First-principles data

NiIr3(11-20) surface [P-6m2, No. 187], 5.4 Å thin film / DFT-PBEsol / work function Φ 5.05 eV
SrAuBi2, (100) film, about 7 Å thick (on the ordered crystal's own axes) / DFT (LDA) / work function Φ 3.38 eV